DFT results

* AsInS (space group P21/m, #11), +2.4% uniaxial deformation along [100], cell otherwise fixed: r2SCAN+SOC strain energy 0.348 meV/atom, σ (uniaxial, tension positive) 0.403 GPa
* Fe2GdMn2Si4Y (space group C222, #21): optB86b-vdW+U calculated band-gap energy 0.0 eV
* PtSbSr (space group P-6m2, #187): GGA-PBEsol E_form -0.9 eV per atom
* Y2PtAu (space group Amm2): PET-OMAD-S (machine-learned potential) E_form -1.0 eV per atom
* IrRu2W (space group Ama2, #40): OFR2 mean atomic volume 14 Å3/atom
* I3Mg3P (space group Pm, #6): r²SCAN average electron effective mass 0.25 m_e
* In2MnV (space group F-43m, #216): r²SCAN density ρ 7.045 g/cm3, ⟨dNN⟩ 2.950 Å, unit cell dimension a 6.814 Å, mean bond length between the In site and its 8 nearest neighbours 2.950 Å
* As2NaO7Y (space group C2, #5), uniaxial strain ∥ [100]: -1%: r²SCAN frequency of the lowest Γ-point optical mode (negative values denote imaginary frequencies) 30.81 cm^-1, mean high-frequency relative permittivity 2.901, polarization-averaged long-wavelength refractive index 1.703
* CoMn2Zn (space group P4mm, #99): HSE frequency of the lowest Γ-point optical mode (negative values denote imaginary frequencies) 144.2 cm^-1
* FeGe3Mn2 (space group Cmmm, #65): SevenNet-0 (machine-learned potential) mean atomic volume 15 Å3/atom
* CuGaRhTi (space group I-4m2, #119), in the unit cell of TiIrRhGa: r²SCAN electronic density of states near the Fermi level (within about 0.2 eV) 0.883 states/eV per atom, average vF 1.996 10⁵ m/s, orientationally averaged unscreened plasma frequency 2.868 eV, Drude ħω_p (ab-plane component) 2.938 eV, intraband plasma frequency ωp (E ∥ c) 2.722 eV, direction-averaged ρλ 14.56 10⁻¹⁶ Ω m²
* IrMo7 (space group I4/mmm, #139): r²SCAN calculated band-gap energy 0.0 eV
* AlPd2SrTi (space group I-4m2, #119): GGA-PBEsol electronic density of states near the Fermi level (within about 0.2 eV) 1.189 states/eV per atom, polycrystalline shear modulus in the Voigt-Reuss-Hill approximation 18.82 GPa, VRH Young's modulus 52.67 GPa, elastic stiffness coefficient c11 96.65 GPa, elastic stiffness coefficient c12 86.06 GPa, elastic stiffness coefficient c13 74.20 GPa
* HfSSe (space group P3m1), -3% biaxial strain in the (0001) plane: GW (G0W0@r2SCAN) calculated Eg (direct) 2.344 eV
* MgY2SiO6 (space group I4/m): GGA-PBEsol static dielectric constant ε0 28
* Cu2InO2ScTe2 (space group P4mm, #99): GGA-PBEsol mean atomic volume 17 Å3/atom
* I4InLi2Na (space group P2/m, #10): GGA-PBEsol vt (polycrystal) 1.442 km s⁻¹, Debye temperature ΘD from the average sound velocity 152.4 K
* LiZrRhGe (space group F-43m): r²SCAN calculated band-gap energy 1.8 eV
* AsP3Si2Zn2 (space group C2, #5): r²SCAN E_form -0.4 eV per atom
* Ba2InSi3 (space group Cm, #8), in the unit cell of Ba2InGa3: GGA-PBEsol ⟨dNN⟩ 2.816 Å, mean bond length between the Si site and its 4 nearest neighbours 2.857 Å
* AgIr2Sc3 (space group Cmmm, #65): r²SCAN E_form -0.9 eV per atom
* As2Ge2NbZr (space group P4mm, #99), in the unit cell of HfZrGe2As2: WC electronic density of states near the Fermi level (within about 0.2 eV) 0.276 states/eV per atom
* Cd2GeSe4 (space group I-4, #82): SCAN (remark: doubtful: it includes the strain energy of another functional's geometry) E_form -0.5 eV per atom
* Mo3S3Se2Te (space group Cm, #8), +1.5% (001) biaxial strain: SCAN0 calculated Eg (direct) 2.523 eV
* Sr4S3O (space group C2/m): r2SCAN+rVV10 mean atomic volume 25 Å3/atom
* Al4As3GaP2 (space group Imm2, #44): evGW@r2SCAN calculated Eg (direct) 2.305 eV
* Ir2Ta (space group Cmcm, #63): r²SCAN resistivity ρ at 300 K 40 micro-ohm cm
* Co4Nb3V (space group I4/mmm, #139): GGA-PBEsol calculated band-gap energy 0.0 eV
* Be2Hg2S5Zn (space group I-4m2, #119), uniaxial strain ∥ [110]: -1.2%: r²SCAN unit cell dimension a 3.715 Å, lattice parameter c 28.27 Å, density ρ 5.490 g/cm3, ⟨dNN⟩ 2.281 Å, shortest Hg–neighbor distance in the first coordination shell 2.537 Å, first-shell Hg bond distance (max.) 2.539 Å
* Nb2V (space group I4/mmm, #139): r²SCAN density ρ 7.958 g/cm3, ⟨dNN⟩ 2.738 Å, unit cell dimension a 3.191 Å, lattice parameter c 9.701 Å, mean bond length between the Nb site and its 8 nearest neighbours 2.796 Å
* Br6InRbSn (space group P312, #149): GGA-PBEsol (remark: doubtful: two programs disagree under PBEsol) hole effective mass (harmonic mean over directions) 5.302 m_e
* HfPtSe6Zr (space group Cm, #8): TASK calculated band-gap energy 1.1 eV